r²SCAN run on NaPt3Cu22 [P4/nmm] finished: volume = 13.0 Å³ per atom